Simulation summary

An O atom (bonded to 1 In, 1 Ga and 1 Zn; 2.85 Å from the defect) at interstitial H (charge -1; as H on metal; nearest metals Zn at 1.8 Å, In at 2.0 Å, Zn at 2.1 Å, Ga at 3.1 Å and Ga at 3.4 Å) in a-InGaZnO4 model prepared by cooling at 3 K/ps was studied in HSE06 on r²SCAN geometries (remark: such values missed their lab check; a learned potential made the glass; usually not the lowest form at this charge; includes a lasting rearrangement of the glass), where its ¹⁷O quadrupole coupling constant (C_Q) equals -4.19 MHz.